Cs2AgCuBr6 (#139) by MACE-MPA-0 (machine-learned potential) => volume 34.0 Å³ per atom